Simulation summary

formula, system, method, remark, E_ads (negative if bound) [eV], adsorption energy difference from the bare surface (positive if weaker) [eV]
fluorine adatom on Si-terminated WSi2(112) (tetragonal) bearing 16.9 preadsorbed fluorine atoms per square nanometre, 1.24 nm² cell, r2SCAN+rVV10//rev-vdW-DF2, the same calculation in rev-vdW-DF2 missed its lab check on clean surfaces; the surface itself rearranges; the layer rearranges into a lower form than its reference; the layer has a lower arrangement that the search missed; may include a further rebuilding of the surface, -4.66, 0.95